Calculated properties

[r²SCAN] BaLaCuTe3 (space group #62), (101) face: ionization energy = 4.8 eV
[r2SCAN+rVV10] Hg2TeS (space group #160), (01-18) face: γ_surf = 0.2 J/m²
[r²SCAN] CuIn2Se4 (space group #82): r2SCAN electron-phonon resistivity at 300 K in the lowest-resistivity direction, including any SOC correction = 65.91 μΩ cm
[r2SCAN+rVV10, harmonic] 1T'-tantalum ditelluride (space group #12): lowest r2SCAN phonon frequency at zone-boundary points q = G/2 (negative if imaginary) = 19 1/cm, highest Γ-point phonon frequency without LO-TO splitting (r2SCAN) = 229 1/cm, r2SCAN frequency of the lowest optical mode at Γ (negative values denote imaginary frequencies) = 52 1/cm, maximum phonon wavenumber at the r2SCAN level = 234 1/cm, frequency of the most unstable phonon mode in r2SCAN with van der Waals corrections (negative, or 0 if none is unstable) = -24 1/cm
[G0W0 from r2SCAN (with r2SCAN's spin-orbit coupling added)] CaZr(BO3)2 (calcium zirconium borate) (space group #148): calculated direct bandgap Eg,dir (G0W0 with SOC) = 7.48 eV, calculated minimum direct gap minus fundamental gap from G0W0 with spin-orbit coupling = 0.00 eV
[Boltzmann equation in r2SCAN+rVV10, with As's mass set to 45.8] BeZnGe2As4 (space group #121), temperature: 300, mass of: As, mass: 45.8: mean relative phonon linewidth at 300 K (BTE, r2SCAN, one element's mass changed) = 0.38 %, wave-like tunneling fraction of the lattice thermal conductivity at 300 K from the Boltzmann transport equation in r2SCAN with the mass of one element altered = 0.34 %, four-phonon contribution to the total scattering rate of heat-carrying phonons at 300 K with one element's mass modified (BTE, r2SCAN) = 8.3 %, mean free path above which phonons carry half of the heat at 300 K (Boltzmann transport equation, r²SCAN, altered mass for one element) = 233.9 nm
[r²SCAN] CaZn2As2 (space group #164), temperature: 600, carriers: electrons, doping: 19: AMSET n-type PF_best/PF_worst at 600 K and the optimal doping for the best axis = 5.4, peak n-type ZT at 600 K with an assumed lattice thermal conductivity = 0.63, CBM deformation potential E_def = 6.8 eV, ε∞ (AMSET input) = 10.8, ε_static as supplied to AMSET = 18.9, effective polar-mode energy Epo = 30 meV
[r²SCAN] Li4Ni3Mn5O16 (space group #10), (110) face: γ_surf = 1.2 J/m²